formula & system & theory & remark & isotropic component of the tin-119 hyperfine tensor [MHz] & axial component b of the tin-119 hyperfine tensor (A∥ = A_iso + 2b) [MHz] \\
\hline
rutile O2Sn & nearest-neighbor Sb_Sn–Zn_Sn pair, charge 0, spin 1/2, about Cs symmetry, nucleus: Sn with 6 O at 2.02 to 2.10 Å, 4.8 Å from the atom with the most spin, mean of 2 alike & PBEsol on HSE06 geometries & the isotropic part lacks core polarization & 34.0 & -0.25 \\
baddeleyite-type HfO2 & nearest-neighbor C_O–Sn_Hf pair, charge -1, spin 1/2, on the O site with 4 Hf at a mean 2.20 Å, about C1 symmetry, nucleus: Sn with 5 O at 2.05 to 2.34 Å and 1 C at 2.06 Å, part of the defect, 2.06 Å from the atom with the most spin & HSE06 & this charge is never the stable one; the isotropic part lacks core polarization & 628 & -8.38 \\